DFT results

Task: estimate the DD-PBE0 on HSE06 geometries result for a W dopant on a Hf site next to a Mg dopant on a Hf site in monoclinic HfO₂ (P2₁/c) (charge -1, spin 1/2, about C1 symmetry, nucleus: Hf with 7 O at 2.04 to 2.23 Å, 3.42 Å from the atom with the most spin).
Answer: spin density integrated over the atom's Voronoi cell 0.004 electrons

Q: What does r²SCAN on HSE06 geometries give for a B dopant on a C site next to a B dopant on a C site in 3C-SiC (F-43m) (3C polytype, charge -1, spin 1/2, about C2v symmetry, nucleus: Si with 4 C at 1.88 to 1.89 Å, 4.79 Å from the atom with the most spin, mean of 2 alike)?
A: The spin density integrated over the atom's Voronoi cell is 0.008 electrons.